formula & space group & case & functional & remark & result \\
\hline
Cu4 In1 Y1 & F-43m, no. 216 & - & DFT-HSE06 & - & calculated occupied-unoccupied gap 0.000 eV \\
Al3 Nb1 Pt12 & P4/mmm, no. 123 & neutral platinum on the aluminum site (site 2 of 2), 32-atom cell, from the pure elements & DFT-r2SCAN & doubtful & formation enthalpy 3.1 eV \\
Co2 Hf1 Si2 & I4/mmm, no. 139 & bismuth dopant on a hafnium site, 1 in 5 & r2SCAN+SOC & - & average DOS within approximately ±0.4 eV of the Fermi level 0.517 states/eV per atom \\
D019 Co3Pt & P6_3/mmc, no. 194 & (0001) facet, 6.1 Å film & DFT-HSE06 & - & total magnetic moment per atom 1.6 μB/atom \\
S1 Se4 Te1 Zn6 & C222, no. 21 & - & DFT (LDA) & - & calculated energy band gap 1.1 eV \\
Se5 Sr4 Y1 & I4/m, no. 87 & hafnium dopant on a strontium site, 1 in 16 & DFT-PBEsol & - & energy of substitution 3.1 eV \\
Au6 Ba2 Mg1 Si1 & R-3m, no. 166 & - & PET-OMAD-S (machine-learned potential) & - & ΔH_f -0.5 eV atom⁻¹ \\
Mo2 Nb1 W3 & P4/mmm, no. 123 & (101) facet, 12.0 Å film & WC & - & workfunction 3.6 eV \\